Simulation summary

[r2SCAN+U] rhombohedral NaLi3Fe2Ti2(PO4)6 (space group R3): P–O nearest-neighbor distance = 1.52 Å, Ti–O nearest-neighbor distance = 1.87 Å, Fe–O nearest-neighbor distance = 1.96 Å, Li–O nearest-neighbor distance = 1.99 Å, Na–O nearest-neighbor distance = 2.49 Å
[r2SCAN] triclinic K2GeO2 (space group P-1): effective mass of electrons = 1.00 mₑ
[r2SCAN] cubic VRuIrGa (space group F-43m): bare plasma frequency ω_pl = 2.38 eV, RMS Fermi velocity = 2.09 ×10⁵ m/s, λ × ρ_0 = 18.5 ×10⁻¹⁶ Ω m², transport spin polarization = 93 %
[r2SCAN+rVV10] triclinic K2PS5 (space group P-1): mean atomic volume = 26.2 Å^3/atom
[r2SCAN+U] monoclinic BaMn(PO4)2 (space group C2/m): antiferromagnetic transition temperature = 2.8 K, T_ord (mean field) = 19 K, T_CW = -22 K
[r2SCAN shifted to the HSE06 gap] orthorhombic KLiZrO3 (space group Cmcm): long-wavelength refractive index = 1.82, high-frequency dielectric constant ε_∞ = 3.32, real refractive index (589 nm) = 1.85, zero-frequency electronic birefringence Δn(0) = 0.138, birefringence Δn at 589 nm = 0.149, Abbe number V_d = 40
[r2SCAN] Nb4Zn2C (space group Fd-3m): bulk elastic modulus = 198 GPa
[r2SCAN] rhombohedral Sc2Fe3Co (space group R-3m): site-resolved magnetic moment (Sc) = -0.64 Bohr magnetons, site-resolved magnetic moment (Fe) = 2.62 Bohr magnetons, site-resolved magnetic moment (Co) = 1.69 Bohr magnetons
[r2SCAN] Li4AlRuO6 (space group C2): b-axis hole effective mass = 4.1 mₑ, valence-band hole effective mass at an angle of 14° to c = 7.1 mₑ, hole effective mass at 14° from the a* axis = 9.2 mₑ
[r2SCAN] monoclinic Cs2CuF8 (space group C2/m): N_V (300 K) = 1.5e+21 per cm³, energy separation to the next valence band of the same spin = 0.64 eV, energy offset to the valence-band maximum of the other spin channel = 0.52 eV
[r2SCAN+U] monoclinic GdNi2O4 (space group C2/c): T_CW = -0.76 K
[r2SCAN] orthorhombic HfNbB4 (space group Immm): hyperbolic window width = 0.00 eV, average interband dielectric loss factor ε″ over the 800–2500 nm band = 30
[r2SCAN] monoclinic NaPu(PO4)2 (space group C2/m): b-axis hole effective mass = 1.9 mₑ, effective mass of holes at 22° to the ab-plane normal = 2.9 mₑ, hole effective mass m_h* at 19° to the [10−1] axis = 42 mₑ
[r2SCAN] tetragonal Ti2PdCu (space group P4/mmm): mean atomic volume = 14.8 Å^3/atom
[r2SCAN] ScRh3 (space group P63/mmc): ⟨q_Bader⟩(Sc) = 1.61 e, ⟨q_Bader⟩(Rh) = -0.54 e
[r2SCAN+U shifted to the HSE06 gap] tetragonal SrV4O9 (space group P4/n): long-wavelength refractive index = 1.94, high-frequency dielectric constant ε_∞ = 3.76, real refractive index (589 nm) = 1.98, zero-frequency electronic birefringence Δn(0) = 0.250, birefringence Δn at 589 nm = 0.261, Abbe number V_d = 33